orthorhombic GdRu2Si (Cmcm) by r2SCAN => E_form -0.51 eV atom⁻¹
UCo4B (P6/mmm), (21-30) surface by r2SCAN => surface energy 2.44 J m-2
triclinic CuHg8Cd3Te12 (P1), (10-1) surface plane by r2SCAN+rVV10 => surface energy 0.39 J m-2
monoclinic Cd3UO6 (P21/c) by r2SCAN => crystal density 8.22 g/cm3, energy above the convex hull of competing phases 12 meV atom⁻¹, cohesion energy 4.66 eV atom⁻¹
monoclinic Fe3Ni6Zn (P21/m), (100) surface plane by r2SCAN => surface energy 2.20 J m-2
Ti3IrN (Imma), (010) surface by r2SCAN => surface energy 2.52 J m-2
hexagonal Nb2Co3Ge (P63/mmc), (11-21) surface plane by r2SCAN => surface energy 2.54 J m-2
MnP-type NiSi (Pnma), interstitial Be by r2SCAN => Be binding energy (one added atom) -0.98 eV, relaxation volume Ω_rel of an interstitial beryllium atom 8.2 Å3, net spin moment change of the simulation cell after inserting one beryllium atom 0.00 μB
Ti2Ta2C3 (C2/m) by r2SCAN => elongation of the equilibrium crystal shape 1.02, flatness of the Wulff construction 1.05, fraction of the Wulff shape covered by the predominant {hkl} family 63.6 %, surface energy weighted by Wulff facet area fractions 2.20 J m-2, nanoparticle formation energy (size 5 nm) -0.637 eV atom⁻¹, sphericity of the equilibrium crystal shape 0.83
monoclinic TeOF2 (P21) by r2SCAN+rVV10 => E_form -1.87 eV atom⁻¹
LaNiSn2 (Cmcm) by r2SCAN => atomic volume 23.6 Å³/atom
orthorhombic CaPtGe (Pnma), (101) surface plane by PBEsol => surface energy 0.83 J m-2
rhombohedral PrThCo4 (R3m) by r2SCAN (remark: 4f moments left out) => highest magnetic moment on any atom 1.60 μB, saturation magnetization 0.00 T, absolute DOS spin polarization at EF 0.00 %
trigonal Mg2CdO3 (P-3m1) by HSE06 => calculated direct band gap 3.83 eV, crystal density 5.49 g/cm3, energy above the convex hull of competing phases 55 meV atom⁻¹
orthorhombic BaCuScSe3 (Cmcm), neutral Se vacancy, μ_Se at the Se-rich limit by r2SCAN+rVV10 => E_form 3.46 eV
tetragonal CaLa4N4 (I4/m) by PBEsol (remark: the magnetic order is undecided) => highest magnetic moment on any atom 0.06 μB, saturation magnetization 0.07 T, absolute DOS spin polarization at EF 10 %